DFT results

LDA predicts that a (110) slab of tungsten molybdenum silicide (WMoSi₄) (No. 67) (film thickness 7.8 Å) (remark: doubtful: it includes the strain energy of another functional's geometry) has a surface energy of 2.85 J/m2.
PBEsol predicts that a (110) slab of anatase (O₂Ti) (film thickness 4.0 Å) has a surface energy of 1.59 J/m2. Experiment gives O2Ti (anatase, I41/amd) a mean surface energy of 0.7 J/m².